1. MgAuAg3 [Cmcm, No. 63], (110) slab, 7.9-Å-thick slab: EAM (force field) specific surface energy 0.9 J/m2
2. NbFe2Pd [P4/mmm, No. 123]: r2SCAN density of states within about 0.4 eV of the Fermi energy 0.590 states/eV per atom, near-EF spin polarization -70.81 %, maximum local spin moment 2.259 μB